| Formula | Symmetry | Case | Functional | Remark | Result |
|---|---|---|---|---|---|
| process H2O + Hf(OH)3(OAl(OH)2(H2O)) → Al(OH)3(H2O) + Hf(OH)4 in the aqueous phase | - | solutes in molecular (undissociated) form, 1 M in pure water, implicit solvation only | LC-ωPBE-D3(BJ)/SMD//B3LYP-D4 | checked against only a few measurements | Gibbs free energy of reaction at 25 °C 14.0 kJ mol⁻¹ |
| O-terminated TiN(111) (1 ML of O on the sites of the next N layer, with H on one third of the O atoms) | - | surface Ti atom (bonded to 2 O and 3 N, and to N of the adsorbate; 1.1 Å below the adsorbate-free surface's top heavy atom; one of 2 alike) beside intact adsorbed NO, areal coverage of 1.08 per square nanometer | r²SCAN+rVV10 | an idealized termination; a bond of the surface opens | shortest Ti–O bond length 1.98 angstrom; largest bond length d(Ti–O) 2.00 angstrom; shortest Ti–N bond length 2.09 angstrom; largest bond length d(Ti–N) 2.21 angstrom; substrate–adsorbate bond distance d(Ti–N) 2.00 angstrom |
| a single Ru adatom on W(110) with Ti in a quarter of its top layer | - | - | transition-state theory on RPBE with r²SCAN+rVV10's prefactor | not checked against measurements; the added element's arrangement is assumed | Γ_hop per path in the easiest direction at 25 °C 8.2e-07 s⁻¹; Γ_hop per path in the easiest direction at 100 °C 0.0042 s⁻¹; Γ_hop per path in the easiest direction at 250 °C 70 s⁻¹; Γ_hop per path in the easiest direction at 400 °C 15000 s⁻¹ |
| NF3 adsorbed on Ir(111)-(2×2)-O with 0.25 ML O in fcc hollows | - | molecularly adsorbed at 0.98 per nm² | rev-vdW-DF2 | not checked against measurements; at best metastable, as a reacted form is lower in r2SCAN+rVV10 | adsorption energy (negative if bound) -0.42 eV |
| vapor-phase elimination of atomic H from IrO2H2 to give IrO2H | - | - | B2GP-PLYP-D3(BJ)//ωB97X-D3(BJ) | not checked against measurements | bond dissociation energy at 0 K 1.58 eV |
| H interstitial in low-density amorphous InGaZnO4 (4.75 g/cm³) | - | q = +1, H attached to an O that binds In at 2.24 Å, 2.25 Å and 2.25 Å, with the second-nearest O 2.0 Å from H | r2SCAN | a learned potential made the glass; this method's wavenumbers just missed their lab check | harmonic vibrational frequency of the O-H stretch 3529 cm^-1; O–H bond length 0.977 angstrom; net charge on H by Bader partitioning 0.62 e |
| exchange reaction TaF5(g) + AlH(CH3)2(g) → TaHF4(g) + Al(CH3)2F(g) | - | - | ωB97X-D3(BJ) | - | entropy of reaction at 298 K and 1 bar 13.4 J/(mol K); ZPE correction to ΔH_rxn 4.1 kJ mol⁻¹ |
| monoclinic (P21/c) Hf0.5Zr0.5O2 | - | clamped to the polar phase's (011) plane at -3% biaxial strain, in its own lowest orientation, one quasi-random Hf16Zr16O64 cell | r2SCAN | not checked against measurements | calculated bandgap 4.5 eV |
| β-silicon nitride | P63/m, No. 176 | Fe interstitial (Fe(i)), total spin moment of 2 μB in the 0 charge state and 3 μB in the -1 charge state, with a metastable structure in the 0 charge state | DD-r²SCAN | a lower electronic state was found; such values missed their lab check | reorganization energy in charge state 0, from the optimized geometry of charge state -1 1.04 eV; Huang–Rhys factor for lattice relaxation after the charge-state change -1 → 0, evaluated in charge state 0 32; energy of the effective phonon mode at charge 0, 1D configuration coordinate for the 0/-1 transition 28 meV; reorganization energy in charge state -1, from the optimized geometry of charge state 0 0.98 eV; Huang–Rhys factor for lattice relaxation after the charge-state change 0 → -1, evaluated in charge state -1 29; energy of the effective phonon mode at charge -1, 1D configuration coordinate for the 0/-1 transition 28 meV |
| isolated Sc⁰–Pd⁰ atom pair | - | lowest potential curve found, separated-atom asymptote set to zero | scalar-relativistic LDA | not checked against measurements | E_int at R = 1.2 Å 39.24 eV; E_int at R = 1.3 Å 22.39 eV; E_int at R = 1.4 Å 11.62 eV; E_int at R = 1.5 Å 4.910 eV; E_int at R = 1.6 Å 0.810 eV; E_int at R = 1.8 Å -3.066 eV |
| CdPdCa | Pnma, No. 62 | r²SCAN meta-GGA geometry, axes labelled c, a, b from longest to shortest | HSE06 + Boltzmann transport with a constant mean free path | not checked against measurements | orbital contribution to the transverse MR ratio (3-axis avg., B·λ = 100 T·nm) 3.5 %; orbital contribution to the transverse MR ratio (3-axis avg., B·λ = 1000 T·nm) 64 %; orbital Δρ/ρ (B ∥ I, three-axis average, Bℓ = 100 T nm) 1.9 %; orbital Δρ/ρ (B ∥ I, three-axis average, Bℓ = 1000 T nm) 28 % |
| hexagonal boron nitride | - | Cr at the B position (Cr(B)) | HSE06 | this method missed its lab check | max. stable charge state q 1 e; lower limit of the stable charge states -1 e |
| gaseous Mo(NtBu)(OH) | - | name: (tert-butylimido)(hydroxo)molybdenum | ωB97M-V//ωB97X-D3(BJ) | - | energy change of the cation on relaxation from the neutral geometry -0.41 eV; E(anion//anion) − E(anion//neutral) -0.05 eV |
| hafnium silicate | I41/amd, No. 141 | vacant Si site (Va(Si)), overall spin moment 2 μB when the defect charge is -2, 1 μB when it is -3 | HISS | one charge is never the lowest (negative U); the spin is unsure; such values missed their lab check | vertical emission energy for radiative electron capture at charge state -2 2.98 eV; vertical photoionization energy for electron emission from charge state -3 6.48 eV; vertical emission energy for recombination of a valence band hole with the defect in charge state -3 1.73 eV; vertical optical ionization energy, hole to the valence band, initial charge state -2 5.23 eV |
| Ru(0001)-(2×2) with 0.25 ML of O in hcp sites | - | surface Ru atom (bonded to O and 9 Ru, and to Br of the adsorbate; 1.1 Å below the adsorbate-free surface's top heavy atom; one of 3 alike) beside reacted SiBr4 (split into Br2Si (on O and Ru) and 2 × Br (on Ru)), areal coverage of 0.99 per square nanometer | r²SCAN on r²SCAN+rVV10 geometries | other products may be lower | ground-state q_Bader(Ru) 0.29 e; Q_Bader of Ru (final state, incl. core-hole charge) -0.02 e |
| aqueous conversion of [Ce(C2O4)(OH)(H2O)4] (distorted capped trigonal prismatic, doublet, ligand bound by 2 carboxyl O) to [Ce(C2O4)(OH)(H2O)5] (dodecahedral, doublet, ligand bound by 2 carboxyl O) | - | balanced by liquid water; ligand, in any protonation state: oxalate | r²SCAN-D4/SMD//B3LYP-D4 with no outer waters | not checked against measurements; a structure keeps a stray imaginary mode; Ce's f orbital was held fixed, which can move it by several kJ/mol | ΔG° at 25 °C 5.5 kJ mol⁻¹ |
| ZB indium phosphide | - | vacancy–vacancy complex (Va(In)–Va(P)), charge +1, spin 1/2, about Cs symmetry, nucleus: P with 3 In at 2.55 to 2.56 Å, with the most spin | PBEsol on HSE06 geometries | the isotropic part lacks core polarization; in a test radical the isotropic part was over 25% off the all-electron value | isotropic ³¹P hyperfine coupling constant 230 MHz; b(³¹P) (A∥ = a + 2b) 175 MHz |
| diamond-cubic Ge | Fd-3m | O on Ge's site, charge -1, 1 unpaired electron, O relaxed off the site, like an interstitial beside a vacancy, no free-carrier scattering, 1e20 defects/cm³, 300 K, relaxation-time approximation | r²SCAN + T-matrix and Boltzmann transport | this method missed its lab check on dopants that give free carriers; leaves out scattering by the defect's spin or reorientation; rough, as an atom is too loosely held to be harmonic | cut-off frequency below which phonon modes account for 50% of the lattice heat conduction 0.85 THz; mean free path below which phonons carry 50% of the heat 390 nm |
| epitaxial Pt strained to the in-plane lattice of Ag(100) | - | - | PBEsol | the same calculation in r2SCAN+rVV10 missed its lab check on wetting; the program warned about an electronic state | binding energy per atom of the first monolayer relative to free atoms (positive = bound) 5.74 eV |
| Ca_Al substitutional defect at the 180° DW on (10-10) in wz-AlN | - | IDB* (zigzag) domain wall, total defect charge q = -1, one per 93 Å² of wall area | r²SCAN on r²SCAN+rVV10 geometries | not checked against measurements; uncorrected for its images' field, which can attract the wall | defect-to-DW binding energy (positive means attraction) 0.127 eV; abs(E_domain 1 − E_domain 2) of the defect 0.000 eV |
| monoclinic HfO2 | P21/c | interstitial Au | r2SCAN | - | gold Bader net charge at a total defect charge of +3 1.04 e; gold Bader net charge at a total defect charge of +2 0.69 e; gold Bader net charge at a total defect charge of +1 0.31 e; gold Bader net charge at a total defect charge of -1 -0.53 e |
| polar o-HfO2 co-doped with cation-site La (6.25%) and anion-site F (3.12%) | - | zero stress, single Hf30La2O62F2 SQS, single domain, axis 1 ∥ long axis, axis 3 ∥ P (fluorite reference) | r2SCAN | not checked against measurements | elastic constant C11 333 GPa; elastic constant C22 389 GPa; elastic constant C33 387 GPa; elastic constant C23 134 GPa; elastic constant C13 102 GPa; elastic constant C12 135 GPa |
| α-cristobalite SiO2(101) with 4.9 single silanols per nm² | - | Si atom (in a molecule with no bond to the surface; bonded to 3 O and C) of intact adsorbed SiPh(OMe)3, coverage 0.61 per nm² | HSE06 ΔSCF on r²SCAN+rVV10 geometries | not checked against measurements | core-level Si 2p3/2 binding-energy shift (relative to Si bonded to 3 O and C in gaseous SiPh(OMe)3) 0.92 eV |
| aqueous conversion of [NiF4(H2O)2]²⁻ (distorted octahedral, triplet) to [NiF4]²⁻ (tetrahedral, triplet) | - | any H2O consumed or released counted as liquid water | PBE0-D3(BJ)/SMD//B3LYP-D4 with no outer waters | not checked against measurements; a species may have a lower form | ΔG° at 25 °C 0.6 kJ mol⁻¹ |
| amorphous Al2O3 with 7.2 F per nm² | - | surface O atom (bonded to 3 Al, and to Ga of the adsorbate; 2.0 Å below the adsorbate-free surface's top heavy atom) beside intact adsorbed GaMe3, coverage 0.90 per nm² | PBEsol ΔSCF on r²SCAN+rVV10 geometries | its lab check passed, but had no case like this; one small patch, and a learned potential made the glass; the surface is metastable, as it has a lower form; at best metastable, as a reacted form is lower; a bond of the surface opens | EB(O 1s) (adsorbate-free surface E_vac = 0, calibrated to one experimental line) 538.60 eV; ΔBE(O 1s) vs. the substrate peak 0.86 eV |
| gas-phase dissociative electron attachment e⁻ + IMe → C4H5N2 (SMILES C[N+]1=[C-][N]C=C1) + CH3⁻ | - | parent molecule: 1,3-dimethylimidazol-2-ylidene | B2GP-PLYP-D3(BJ)//ωB97X-D3(BJ) | not checked against measurements | minimum energy thermochemically required for the reaction at 0 K 3.20 eV |
| electron-induced loss of a singly charged fluorine cation from gas-phase CoOF2 leaving neutral CoOF and 2 free electrons | - | - | B2GP-PLYP-D3(BJ)//ωB97X-D3(BJ) | not checked against measurements | minimum energy thermochemically required for the reaction at 0 K 20.52 eV |
| free-standing SnO2(100) thin film (rutile, P42/mnm, 6 cation layers) | - | 2×1 cell, with 1 × (O replaced by 2 Cl) on each face per 30 Å² cell | r²SCAN+rVV10 | not checked against measurements | surface stress fxx (x along the 6.40 Å cell edge, tensile > 0) -1.02 N/m; transverse surface stress (90° to the 6.40 Å cell axis, tensile > 0) -1.01 N/m; magnitude of the surface shear stress along the 6.40 Å cell edge 0.00 N/m |
| amorphous SiOCN with 11% H (modelled as Si40O40N18C10H14) | - | reaction Si-O + H2 → Si-H + H-O of one molecule with one Si-O bond, at one 1.63 Å bond picked as typical, with the attacked Si bonded to 3 O and 1 C, and the leaving O to 2 Si at an angle of 160° to the bond | PBE0-D3(BJ) on r²SCAN+rVV10 geometries | the same calculation in r2SCAN+rVV10 missed its lab check on reaction energies; the glass is a bond-switching model | product-state energy with the free molecule plus empty glass as the zero of energy (negative = more stable) 2.05 eV |
| 4H-silicon carbide | P63mc, No. 186 | Tc at the Si position (Tc(Si)), global-minimum configuration found for each charge state | DD-r²SCAN | not checked against measurements | ε(1+/0) − Ev 1.85 eV; d(ET − EV)/dp, +1/0 level 6 meV/GPa; pressure coefficient of the depth of the (+1/0) charge transition level below the conduction band edge -3 meV/GPa |
| polar orthorhombic (Pca21) ZrO2 with Ce on 18.8% of the cation sites | - | stress-free, one quasi-random Zr26Ce6O64 cell, lowest unconstrained path found for polarization reversal in 32 formula units | PBEsol | not checked against measurements | switching barrier Eb 5.7 meV per formula unit |
| symmetric Σ17 (223) [1-10] tilt grain boundary in face-centered cubic rhodium | - | - | r2SCAN | - | largest cavity radius, center to nearest nucleus 2.08 angstrom |